First-principles data

compound  case  theory  mean static permittivity (at fixed strain)  static permittivity along the long axis a (at fixed strain)  static permittivity along b (at fixed strain)  static permittivity along the polar axis c (at fixed strain)
ZrO$_{2}$:Cd (Pca2₁, 3.12% cation-site substitution, 1.56% of O sites vacant for charge balance)  fully relaxed, single Zr$_{31}$CdO$_{63}$ SQS  r2SCAN meta-GGA  25.7  21.9  27.2  28.0